{"compound": "aqueous conversion of [Y(C6H4O2)2(H2O)4]⁻ (square antiprismatic, singlet, ligand bound by 4 phenolic O) to [Y(C6H4O2)2(H2O)5]⁻ (dodecahedral, singlet, ligand bound by 3 phenolic O)", "system": "balanced by liquid water; ligand, in any protonation state: catecholate", "method": "r²SCAN-D4/SMD//B3LYP-D4 with no outer waters", "remark": "not checked against measurements", "standard free energy change ΔG° at 25 °C [kJ/mol]": 10.0}
{"compound": "aqueous conversion of [Zr(C2H3O3)(OH)(H2O)5]²⁺ (dodecahedral, singlet, ligand bound by 1 alcohol OH and 1 carboxyl O, protonated at coordinated alcohol O) to [Zr(C2H2O3)(H2O)6]²⁺ (square antiprismatic, singlet, ligand bound by 1 alcohol O and 1 carboxyl O)", "system": "balanced by liquid water; ligand, in any protonation state: glycolate", "method": "ωB97M-V/SMD//B3LYP-D4 with 12 explicit outer waters and a learned potential's vibrations", "remark": "not checked against measurements; unsure by about 10 kJ/mol", "standard free energy change ΔG° at 25 °C [kJ/mol]": 4.0}
{"compound": "aqueous conversion of [Bi(C3H4N2)2(H2O)6]³⁺ (distorted dodecahedral, singlet, ligand bound by 2 ring N, protonated at ring N ×2) to [Bi(C3H4N2)2(H2O)5]³⁺ (pentagonal bipyramidal, singlet, ligand bound by 2 ring N, protonated at ring N ×2)", "system": "balanced by liquid water; ligand, in any protonation state: pyrazole", "method": "LC-ωPBE-D3(BJ)/SMD//B3LYP-D4 with no outer waters", "remark": "not checked against measurements", "standard free energy change ΔG° at 25 °C [kJ/mol]": -11.9}
{"compound": "aqueous conversion of [Zr(C6H5O)(OH)3(H2O)2] (distorted octahedral, singlet, ligand bound by 1 phenolic O) to [Zr(C6H5O)(OH)3(H2O)] (trigonal bipyramidal, singlet, ligand bound by 1 phenolic O)", "system": "balanced by liquid water; ligand, in any protonation state: phenolate", "method": "PBE0-D3(BJ)/SMD//B3LYP-D4 with no outer waters", "remark": "not checked against measurements", "standard free energy change ΔG° at 25 °C [kJ/mol]": 14.6}
{"compound": "the aqueous conversion of [Ce(H3SiO4)2(H2O)6]²⁺ (dodecahedral, singlet, ligand bound by 2 O, protonated at O ×6) to [Ce(H3SiO4)2(H2O)5]²⁺ (capped octahedral, singlet, ligand bound by 2 O, protonated at O ×6)", "system": "balanced by liquid water; ligand, in any protonation state: silicate", "method": "LC-ωPBE-D3(BJ)/SMD//B3LYP-D4 with no outer waters", "remark": "not checked against measurements", "standard free energy change ΔG° at 25 °C [kJ/mol]": 15.4}
{"compound": "aqueous conversion of [Mg(C2H5O7P2)(H2O)4]⁻ (octahedral, singlet, ligand bound by 2 phosphoryl O, protonated at alcohol O and phosphoryl O) to [Mg(C2H5O7P2)(H2O)3]⁻ (square pyramidal, singlet, ligand bound by 2 phosphoryl O, protonated at alcohol O and phosphoryl O)", "system": "balanced by liquid water; ligand, in any protonation state: 1-hydroxyethane-1,1-diphosphonate", "method": "ωB97M-V/SMD//B3LYP-D4 with no outer waters", "remark": "not checked against measurements", "standard free energy change ΔG° at 25 °C [kJ/mol]": 18.1}
{"compound": "aqueous conversion of [Bi(C2H5O7P2)(H2O)4] (roughly pentagonal bipyramidal, singlet, ligand bound by 1 alcohol O and 2 phosphoryl O, protonated at phosphoryl O ×2) to [Bi(C2H5O7P2)(H2O)5] (dodecahedral, singlet, ligand bound by 3 phosphoryl O, protonated at alcohol O and phosphoryl O)", "system": "balanced by liquid water; ligand, in any protonation state: 1-hydroxyethane-1,1-diphosphonate", "method": "PBE0-D3(BJ)/SMD//B3LYP-D4 with no outer waters", "remark": "not checked against measurements", "standard free energy change ΔG° at 25 °C [kJ/mol]": 9.4}
{"compound": "aqueous conversion of [Ba(C2H4O7P2)(H2O)4]²⁻ (distorted capped trigonal prismatic, singlet, ligand bound by 3 phosphoryl O, protonated at alcohol O) to [Ba(C2H5O7P2)(OH)(H2O)5]²⁻ (dodecahedral, singlet, ligand bound by 2 phosphoryl O, protonated at alcohol O and phosphoryl O)", "system": "balanced by liquid water; ligand, in any protonation state: 1-hydroxyethane-1,1-diphosphonate", "method": "LC-ωPBE-D3(BJ)/SMD//B3LYP-D4 with no outer waters", "remark": "not checked against measurements", "standard free energy change ΔG° at 25 °C [kJ/mol]": 27.4}